First-principles data

HSE06 hybrid DFT gives Zr2NbVO8F2 in Cm, #8 (remark: doubtful: the cell and its end members may not have kept one structure) an E_mix (ref. ZrVO4F and ZrNbO4F, both C2/m) of 29.76 meV/atom.
optB88-vdW predicts that the (110) surface of ScHfZn2 in P4/mmm (4.6 Å film) has a density of states N(E) averaged over approximately E_F ± 0.2 eV of 1.372 states/eV per atom.
HISS gives the (100) surface of RuPtNi2 in I-4m2 (7.3 Å film) a workfunction of 5.32 eV.
AM05 predicts that ZrNi4In in F-43m, #216 has a density of states N(E) averaged over approximately E_F ± 0.4 eV of 0.846 states/eV per atom.
DFT-LDA predicts that NiGaSn2O6 in R3, #146 (remark: doubtful: it includes the strain energy of another functional's geometry) has a ΔE_f of -1.63 eV/atom.
r2SCAN+rVV10 gives a (010)-oriented surface of RuNi5 in Pmmn, #59 (7.5 Å thick) (remark: doubtful: it includes the strain energy of another functional's geometry) a specific surface energy of 2.72 J m⁻².
GGA-PBEsol predicts that a (10-10)-oriented surface of NbAu2 in P6/mmm, #191 (12.0 Å thick) has a density of states N(E) averaged over approximately E_F ± 0.2 eV of 0.843 states/eV per atom.
GGA-PBEsol gives a (010)-oriented surface of Pt5Cu in Cmmm, #65 (17.4 Å thick) a density of states N(E) averaged over approximately E_F ± 0.2 eV of 1.114 states/eV per atom.
r2SCAN+rVV10 gives CaPt2GaSi in Cmme, #67 a density of states N(E) averaged over approximately E_F ± 0.4 eV of 0.501 states/eV per atom.
PET-OMAD-S (machine-learned potential) predicts that a (100)-oriented surface of Pd8AuSn2 in C2/m, #12 (13.3 Å thick) has a specific surface energy of 1.38 J m⁻².
GGA-PBEsol gives a Re(Mg) center in dimagnesium silicate in Fd-3m, #227 (on 1 of 8 sublattice sites) an energy of substitution of 6.96 eV.
r2SCAN meta-GGA predicts that Tm2Ni2Al in Immm, #71 (remark: doubtful) has a ΔE_f of -0.48 eV/atom.
GGA-PBEsol gives a (100)-oriented surface of ZrTaCoSi2 in I-4m2, #119 (3.8 Å thick) an avg. NN distance r_NN of 2.459 Å, a film thickness measured between the outermost atomic centers of 3.019 Å and a smallest interatomic separation of 2.360 Å.
r2SCAN meta-GGA predicts that a (100)-oriented surface of Au3Cu in Pmmn, #59 (11.6 Å thick) has a specific surface energy of 0.93 J m⁻².
PET-OMAD-S (machine-learned potential) gives Li4CuNBr2 in Immm, #71 a softest optical mode frequency at q = 0 (negative if unstable) of 77.28 1/cm.
HSE06 hybrid DFT gives Se substituting for O in scheelite-type CaMoO4 in I41/a (1 in 16) an energy of substitution of 4.30 eV.
GAM gives aluminium monoxycarbide in I-42d, #122 a volume of 11.4 Å³ per atom.
HSE06 hybrid DFT gives Bi6O3GeS5 in Cmme (middle pair) (remark: doubtful: the moment doesn't fit the electron count, so bands are partly filled on this k-mesh) a calculated ε(lowest unoccupied) − ε(highest occupied) of 0.000 eV, a net μ_spin per cell of 1 μB and a largest on-site spin moment of 0.176 μB.
HSEsol predicts that the (100) surface of Sc5SiSe4 in I4/m (4.3 Å film) (remark: doubtful: it includes the strain energy of another functional's geometry) has a specific surface energy of 1.02 J m⁻².
GGA-PBEsol gives a (001) slab of CoNi2 (roughly 10 Å in thickness, outermost Ni sites occupied by Pt) a density of states N(E) averaged over approximately E_F ± 0.2 eV of 1.395 states/eV per atom, a spin polarization ratio near the Fermi energy of -70.98 % and a largest on-site spin moment of 1.859 μB.
r2SCAN+SOC predicts that a (110)-oriented surface of IrRhGe4 in I41/amd, #141 (6.2 Å thick) has a density of states N(E) averaged over approximately E_F ± 0.2 eV of 0.509 states/eV per atom.
LDA+U predicts that HoAuPb in F-43m, #216 has a net spin moment of 1.28 μB per atom.
WC predicts that Ru substituting for Co in TaCoAl5 in P4/mmm (1 in 4) has a density of states N(E) averaged over approximately E_F ± 0.4 eV of 0.466 states/eV per atom.
MACE-MPA-0 (machine-learned potential) predicts that Ba4Ir2O9 in P-3m1 has a volume of 17.0 Å³ per atom.